Calculated properties

When a Ga atom (bonded to 5 O; 3.73 Å from the defect) at interstitial H (charge +1; as a hydroxyl; nearest metals Ga at 2.4 Å, Ga at 2.5 Å, Ga at 2.6 Å, Ga at 2.6 Å and Ga at 2.7 Å) in non-crystalline Ga2O3 is calculated with HSE06 on r2SCAN geometries (remark: such values missed their lab check; a learned potential made the glass), the ⁷¹Ga C_Q is 15.2 MHz.